Calculated properties

SrPdTeO6 in P312, at 600 K by r²SCAN => lattice thermal conductivity along the a axis within a single 100 nm grain 4.8 W m⁻¹ K⁻¹, lattice thermal conductivity along the b axis within a single 100 nm grain 4.8 W m⁻¹ K⁻¹, single-grain lattice thermal conductivity κ_l (c axis, 100 nm grain) 1.8 W m⁻¹ K⁻¹
ordered Ba0.2Ca0.8Te in C2/m, #12, at 600 K by r2SCAN+rVV10 => lattice thermal conductivity along the a axis within a single 100 nm grain 1.4 W m⁻¹ K⁻¹, lattice thermal conductivity along the b axis within a single 100 nm grain 1.6 W m⁻¹ K⁻¹, single-grain lattice thermal conductivity κ_l (c axis, 100 nm grain) 1.4 W m⁻¹ K⁻¹
SrBiO2I in Cmcm, #63, at 300 K by r²SCAN => lattice thermal conductivity along the a axis within a single 100 nm grain 2.7 W m⁻¹ K⁻¹, lattice thermal conductivity along the b axis within a single 100 nm grain 0.75 W m⁻¹ K⁻¹, single-grain lattice thermal conductivity κ_l (c axis, 100 nm grain) 4.1 W m⁻¹ K⁻¹
CdGa2SnAs4 in I-42m, #121, at 300 K by r2SCAN+rVV10 => lattice thermal conductivity along the a axis within a single 100 nm grain 5.3 W m⁻¹ K⁻¹, lattice thermal conductivity along the b axis within a single 100 nm grain 5.3 W m⁻¹ K⁻¹, single-grain lattice thermal conductivity κ_l (c axis, 100 nm grain) 4.0 W m⁻¹ K⁻¹
scacchite (MnCl2) in R-3m, at 300 K by r2SCAN+U+rVV10 => lattice thermal conductivity along the a axis within a single 100 nm grain 4.4 W m⁻¹ K⁻¹, lattice thermal conductivity along the b axis within a single 100 nm grain 4.4 W m⁻¹ K⁻¹, single-grain lattice thermal conductivity κ_l (c axis, 100 nm grain) 0.73 W m⁻¹ K⁻¹
K2Na2CeO4 in C2/m, at 300 K by r²SCAN => lattice thermal conductivity along the a axis within a single 100 nm grain 2.1 W m⁻¹ K⁻¹, lattice thermal conductivity along the b axis within a single 100 nm grain 4.2 W m⁻¹ K⁻¹, single-grain lattice thermal conductivity κ_l (c axis, 100 nm grain) 2.2 W m⁻¹ K⁻¹
BaLu2S4 in Pnma, #62, at 300 K by r²SCAN => lattice thermal conductivity along the a axis within a single 100 nm grain 1.7 W m⁻¹ K⁻¹, lattice thermal conductivity along the b axis within a single 100 nm grain 3.5 W m⁻¹ K⁻¹, single-grain lattice thermal conductivity κ_l (c axis, 100 nm grain) 1.8 W m⁻¹ K⁻¹
BaCa2V2O8 in R-3, #148, at 600 K by r²SCAN => lattice thermal conductivity along the a axis within a single 100 nm grain 1.3 W m⁻¹ K⁻¹, lattice thermal conductivity along the b axis within a single 100 nm grain 1.3 W m⁻¹ K⁻¹, single-grain lattice thermal conductivity κ_l (c axis, 100 nm grain) 1.5 W m⁻¹ K⁻¹